First-principles data

[r2SCAN] Al4Zr2C5 (No. 166), (01-15) face, terminated by Al over 2 C: surface energy = 1.7 J/m2
[r2SCAN] SrBiTaO6 (P-31c), (0001) surface, ending in half a plane of Sr over 3 O: surface energy = 0.7 J/m2
[r2SCAN] MnZn4S5 (No. 8), (010) face, terminated by MnZn4S5 over MnZn4S5: surface energy = 0.6 J/m2
[r2SCAN] Rh2Ca5 (No. 15), (110) face, terminated by Ca over Rh: surface energy = 0.8 J/m2
[r2SCAN+rVV10] CdTmCsTe3 (No. 63), (010) face, terminated by half a plane of Cs over 2 Te: surface energy = 0.3 J/m2
[r2SCAN] BaBiO4B (No. 62), (001) face, terminated by Ba over 2 O: surface energy = 0.4 J/m2
[r2SCAN+rVV10] antifluorite K2PtCl6 (Fm-3m), (331) surface, ending in 2 Cl (out of KCl3) over KCl (out of KCl3) and Pt: surface energy = 0.2 J/m2
[r2SCAN] NiSrSi3 (No. 107), (100) face, terminated by NiSrSi3 over NiSrSi3: surface energy = 0.9 J/m2